amorphous InGaZnO4 of low density (5.53 g/cm³), O atom (bonded to 1 In and 2 Ga; to 1 In, 2 Ga and 1 Zn without the defect; 3.93 Å from the defect) at interstitial H (charge -1; as H on metal; nearest metals Ga at 1.7 Å, Zn at 1.8 Å, Zn at 2.1 Å, Zn at 3.3 Å and Ga at 3.7 Å); LAK on r2SCAN geometries (remark: such values missed their lab check; a learned potential made the glass; usually not the lowest form at this charge; includes a lasting rearrangement of the glass); quadrupole coupling C_Q of ¹⁷O 3.41 MHz